DFT results

Ba4 Mn1 O12 Pu3 (Fmm2)
functional: r2SCAN
formation energy from the elements: -3.1 eV/atom

Hf1 Sc1 Si4 (Amm2)
functional: r2SCAN
formation energy from the elements: -0.6 eV/atom

Cr1 K1 Sn1 Te3 (P2_1/m)
functional: r²SCAN+rVV10
formation energy from the elements: -0.6 eV/atom

Cu1 Ni1 Rh1 Sc1 (Pmmm)
functional: r2SCAN
formation energy from the elements: -0.5 eV/atom

Ca5Rh2 (C2/m)
functional: r2SCAN
formation energy from the elements: -0.3 eV/atom

Ag1 F6 Rb2 (C2/m)
functional: r2SCAN
formation energy from the elements: -2.0 eV/atom

C10H8N14O10 (P-1)
functional: r²SCAN+rVV10
formation energy from the elements: -0.1 eV/atom

C12H12CuN4O4 (C2/c)
functional: r²SCAN+rVV10
formation energy from the elements: -0.3 eV/atom

In2 S5 Sn2 (C2/m)
functional: r²SCAN+rVV10
formation energy from the elements: -0.5 eV/atom

Ga1 Pd1 Pu1 (P6_3/mmc)
functional: r2SCAN
formation energy from the elements: -0.7 eV/atom

Cu4 Si1 Zn1 (Cmcm)
functional: r2SCAN
formation energy from the elements: 0.0 eV/atom

CaBi2NiO6 (P21/c)
functional: r²SCAN+U
formation energy from the elements: -1.6 eV/atom

Au5 Pd5 Y2 (C2/m)
functional: r2SCAN
formation energy from the elements: -0.6 eV/atom

La8 Mg2 Sc1 (C2/m)
functional: r2SCAN
formation energy from the elements: 0.0 eV/atom

Ca3 Ga4 Rh4 (I-43m)
functional: r2SCAN
formation energy from the elements: -0.7 eV/atom

CaPtZnGe2 (I-4m2)
functional: r2SCAN
formation energy from the elements: -0.6 eV/atom